DFT results

gas-phase dissociative ionization e⁻ + RuMe(CO) → RuMe + CO⁺ + 2 e⁻ | B2GP-PLYP-D3(BJ)//ωB97X-D3(BJ) (remark: not checked against measurements) | thermodynamic threshold (T = 0 K): 16.30 eV
In-Zn-O in the amorphous phase (In:Zn at. ratio 1:2), O atom (bonded to 4 Zn; 3.04 Å from the defect) at interstitial H (charge -1; as a hydroxyl; nearest metals Zn at 2.3 Å, Zn at 2.4 Å, Zn at 2.5 Å, In at 2.8 Å and Zn at 3.0 Å) | r²SCAN (remark: not checked against measurements; a learned potential made the glass; metals trap two of the electrons, and in HSE06 such forms are almost never as stable as charge +1; without the cell's charged background, about 0.2 eV higher per unit of positive charge; with the core hole its sign may differ) | initial-state O 1s core-level binding energy shift relative to the O average in the defect-free film: 0.03 eV | O 1s BE shift (initial state only, same atom, defective minus pristine): -0.14 eV
amorphous SiO₂ with Si-bound CH₃ groups at an areal density of 4.1 nm⁻², reaction HfCl4 → HfCl3* + Cl* (opening one of the surface's Si-O bonds), supercell area 1.45 nm², p_gas = 10 Pa | transition-state theory on ωB97M-V//r2SCAN+rVV10 (remark: r2SCAN+rVV10 missed its lab check on sticking probabilities; an unconfirmed saddle; may include the release of crowding strain; one patch of a glass that a learned potential made; the slab may have a lower form; with estimated vibrations) | log10(net TOF / s⁻¹) at 150 °C, without competing reactions: -11.8 | log10(net TOF / s⁻¹) at 250 °C, without competing reactions: -9.5 | log10(net TOF / s⁻¹) at 350 °C, without competing reactions: -7.9 | log10(net TOF / s⁻¹) at 450 °C, without competing reactions: -6.7
SiH₂Cl adsorbate on Ru/Si-terminated RuSi(110) in the CsCl structure | rev-vdW-DF2 | shortest Si–Ru bond length between adsorbate and surface: 2.38 Å | shortest H–Ru bond length between adsorbate and surface: 1.72 Å | maximum Si–H bond distance in the adsorbate: 1.75 Å | adsorbate Si–Cl bond length: 2.10 Å
an isolated pair of neutral Ru and Pb atoms, lowest electronic state found, relative to the separate atoms | scalar-relativistic r2SCAN (remark: not checked against measurements; lacks spin-orbit coupling, which matters here) | two-body interaction energy at 1.1 Å separation: 195.2 eV | two-body interaction energy at 1.2 Å separation: 128.1 eV | two-body interaction energy at 1.3 Å separation: 84.13 eV | two-body interaction energy at 1.4 Å separation: 54.80 eV | two-body interaction energy at 1.5 Å separation: 35.37 eV | two-body interaction energy at 1.6 Å separation: 22.50 eV
unimolecular decomposition of PtF₆(g) to PtF₅(g) and F(g) | r2SCAN-D4//ωB97X-D3(BJ) (remark: not checked against measurements) | ΔE_diss(0 K): 2.82 eV
InGaZnO₄ in the amorphous state, O atom (neighbours Zn at 1.89 Å (which has 4 O), Ga at 1.89 Å (5 O), In at 2.20 Å (6 O), In at 2.49 Å (5 O); 3.98 Å from the defect) at an O vacancy holding one H (charge +1; as H on metal; the missing O was bonded to 3 In and 1 Zn; nearest metals Zn at 2.1 Å, In at 2.1 Å, In at 2.6 Å, In at 2.8 Å and Ga at 3.0 Å) | LAK on r2SCAN geometries (remark: such values missed their lab check; a learned potential made the glass; the structure isn't a minimum in HSE06) | ¹⁷O quadrupolar coupling constant C_Q: -2.73 MHz | EFG asymmetry parameter η: 0.65
amorphous In-Zn oxide (In:Zn = 1:1), O atom (bonded to 1 In and 3 Zn; 3.08 Å from the defect) at an O vacancy holding one H (charge +1; as H on metal; the missing O was bonded to 3 In and 1 Zn; nearest metals Zn at 1.9 Å, In at 2.2 Å, In at 2.6 Å, In at 2.7 Å and Zn at 2.7 Å) | LAK on r2SCAN geometries (remark: such values missed their lab check; a learned potential made the glass) | ¹⁷O quadrupolar coupling constant C_Q: -1.28 MHz
C₂H₅ adsorbed on the (110) facet of Al₃Ti with Al as the terminating layer | RPBE//rev-vdW-DF2 (remark: the same calculation in rev-vdW-DF2 missed its lab check) | reaction energy of formation from gaseous CH₄ and gaseous H₂: 1.68 eV
gas-phase dissociative electron attachment e⁻ + GeMe3(acac) → GeMe2(acac) + CH3⁻, acac: acetylacetonato | r2SCAN-D4//ωB97X-D3(BJ) (remark: not checked against measurements) | thermodynamic threshold (T = 0 K): 2.28 eV
CuAu-ordered GaAlAs₂, Li_Al defect, alloy with ordered site occupancies | DD-RSH-CAM | dNN(Li–As) at q = 0: 2.38 Å | off-center displacement of Li (charge state 0): 0.02 Å | dNN(Li–As) at q = -1: 2.41 Å | off-center displacement of Li (charge state -1): 0.00 Å | dNN(Li–As) at q = -2: 2.41 Å | off-center displacement of Li (charge state -2): 0.02 Å
dissociation of adsorbed HCl into adsorbed Cl and H on the Si-terminated (112) surface of tetragonal MoSi₂ at an initial oxygen coverage of 14.5 atoms/nm², supercell area of 1.24 nm² | optB88-vdW//rev-vdW-DF2 (remark: not checked against measurements; the surface itself rearranges; the layer rearranges into a higher form than its reference, and a lower one may exist; the layer has a lower arrangement that the search missed; may include a further rebuilding of the surface) | reaction energy with each species adsorbed separately: -1.56 eV
O adatom on NH₂/H-terminated GaN(101̄0) (one NH₂ per top Ga, one H per top N), coverage 1.01 per nm², reacted: NOH2 (with NH2 from the surface, on Ga) | ωB97M-V//r2SCAN+rVV10 (remark: not checked against measurements; other products may be lower) | reactive adsorption energy E_ads vs. gas-phase adsorbate (more negative = stronger binding): -3.21 eV
bond scission of adsorbed CH₃CCHC(CH₃)O that gives CH₃CCH* and CH₃CO* on the Si-terminated (111) surface of CoSi₂ | harmonic transition-state theory on r2SCAN+rVV10//rev-vdW-DF2 (remark: the same calculation in rev-vdW-DF2 missed its lab check on barriers) | decadic logarithm of the forward rate coefficient in s⁻¹ at 200 °C: 9.0 | decadic logarithm of the forward rate coefficient in s⁻¹ at 300 °C: 9.6 | decadic logarithm of the forward rate coefficient in s⁻¹ at 400 °C: 10.0 | log10 kb (s⁻¹ per site, unit coverages) at 300 °C: 5.0
fluorine-doped silicate glass (SiOF) with 7 at% F (Si₃₆F₈O₆₈ supercell), one H2 molecule, most stable location in one simulation box, center-to-nearest-atom distance in undisturbed glass: 2.97 Å, shortest contact: H···F 2.82 Å | r2SCAN+rVV10 (remark: not checked against measurements; the glass is a bond-switching model) | incorporation energy E_inc (free-gas reference, negative means bound): -0.12 eV | vibrational zero-point contribution to the solution energy E_sol: 0.04 eV
diamond cubic Si (Fd3̄m, no. 227), Zn_Si–Sn_Si complex, charge -1, spin 1/2, about C3v symmetry, nucleus: Si with 1 Zn at 2.33 Å and 3 Si at 2.33 to 2.35 Å, 3.83 Å from the atom with the most spin, mean of 3 alike | HSE (remark: the isotropic part lacks core polarization) | ²⁹Si Fermi contact term: -8.06 MHz | A_dip(²⁹Si) (A∥ = A_iso + 2A_dip): -3.34 MHz
CH₂ on Al/Co-terminated CoAl(110) | r2SCAN+rVV10//rev-vdW-DF2 (remark: the same calculation in rev-vdW-DF2 missed its lab check; the slab's lower magnetic state isn't used) | reaction energy of formation from gaseous CH₄ and gaseous H₂: 0.69 eV
BaCu₈As₄ (I4/m, no. 87), after r2SCAN structural relaxation | LAK + Boltzmann transport with a constant mean free path (remark: the same calculation in r2SCAN missed its lab check; so anisotropic that a polycrystal's value can lie far from the mean) | 295 K Hall concentration (unsigned, from the mean Hall coefficient): 1.69 ×10²² cm⁻³ | Hall mobility per nm of mean free path at 295 K: 1.63 cm² V⁻¹ s⁻¹
Lu-Ta co-doped Pbcn HfO₂ (3.12 cat.% Lu, 3.12 cat.% Ta), unstressed, disorder represented by a single Hf₃₀LuTaO₆₄ quasirandom cell | r2SCAN+rVV10 (remark: not checked against measurements) | smallest pseudocubic lattice constant: 4.902 Å | intermediate pseudocubic lattice parameter: 5.206 Å | longest pseudocubic lattice parameter: 5.717 Å
the reaction Si3H8* → SiH3SiHSiH3* + H* on Si-terminated C54-TiSi2(111) precovered with 10.3 Cl per nm², 1.36 nm² cell | RPBE//rev-vdW-DF2 (remark: the surface itself rearranges; the layer rearranges into a lower form than its reference; an adsorbed state may be short-lived; the layer rearranges into a higher form than its reference, and a lower one may exist; the layer has a lower arrangement that the search missed; counts from the reactant's rearranged layer; the top may be too high, as its layer is in a higher form than the reactant's; may include a further rebuilding of the surface) | activation barrier for the back reaction starting from separately adsorbed products: 2.10 eV
molecular O₂ at an interstitial site in a-In-Ga-O (In:Ga atomic ratio 1:5), charge -2, as a peroxide ion, with O bonded to Ga at 1.97 Å, Ga at 2.10 Å, and O bonded to Ga at 1.99 Å | r²SCAN (remark: a learned potential made the glass) | length of the O-O bond: 1.473 Å | wavenumber of the highest harmonic normal mode of the defect in a frozen host: 882 cm⁻¹ | mean Bader atomic charge QB of the specified O atoms: -0.72 e
amorphous InGaZnO_x (In/Ga/Zn molar ratio 3/1/2), O atom (bonded to 1 In and 3 Zn; 2.71 Å from the defect) at an O vacancy (charge +2; the missing O was bonded to 1 In and 2 Zn; nearest metals Zn at 2.2 Å, In at 2.6 Å, Zn at 2.9 Å, Zn at 3.2 Å and In at 3.2 Å) | r²SCAN (remark: such values missed their lab check; a learned potential made the glass) | ¹⁷O quadrupolar coupling constant C_Q: -2.21 MHz | EFG asymmetry parameter η: 0.05
O interstitial in a TiN(001)/amorphous ZrO₂/TiN(001) stack with 5.2 additional O per nm², 1.7 Å from the outermost electrode layer at interface 2, areal density 8.6×10¹³ cm⁻² | LAK (remark: one site in one model; includes a wider rearrangement of the stack; only its sign was checked against measurements) | Δφbn (positive if EWF rises): 0.19 eV
gas-phase oxidative addition Rh(hfac)(CO) + SiH4 → RhH(SiH3)(hfac)(CO), hfac: hexafluoroacetylacetonate | PBE0-D3(BJ)//ωB97X-D3(BJ) (remark: the same calculation in ωB97M-V missed its lab check on transition metals' reaction enthalpies) | ΔH of reaction at 298 K: -170.6 kJ/mol